Simulation summary

rev-vdW-DF2 gives Co(acac)2/CoAl(110) (Al/Co-terminated) (acac: acetylacetonate) (remark: the program warned about an electronic state) a shortest cobalt-cobalt bond from adsorbate to surface of 2.75 Å and a d(C_ads–Al_surf), shortest of 2.42 Å.